DFT results

Task: estimate the r2SCAN ΔSCF on r2SCAN+rVV10 geometries result for an O atom (bonded to 3 Ta of the surface; one of 3 alike) of reacted O3 (split into 3 × O (on Ta)) on uncovered (110) face of tantalum (coverage 0.81 × 10¹⁴ cm⁻²) (remark: not checked against measurements; other products may be lower).
Answer: core-level O 1s binding-energy shift (relative to O bonded to O in gaseous O3, after adding the adsorbate-free surface's work function) -6.33 eV, initial-state part of the O 1s shift (relative to O bonded to O in gaseous O3, after adding the adsorbate-free surface's work function) -1.88 eV and final-state (screening) part of the O 1s shift (relative to O bonded to O in gaseous O3, after adding the adsorbate-free surface's work function) -4.45 eV

Q: What does PBEsol ΔSCF on r2SCAN+rVV10 geometries give for an O atom (in C5H7O2; bonded to 2 C) of reacted acetylacetone (enol) (split into C5H7O2 (on C) and H (on C)) on bare diamond(100) with an (2×1) reconstruction of symmetric dimers (coverage 0.99 × 10¹⁴ cm⁻²) (remark: not checked against measurements; other products may be lower)?
A: The core-level O 1s binding-energy shift (relative to O bonded to C in gaseous Hacac) is 0.20 eV.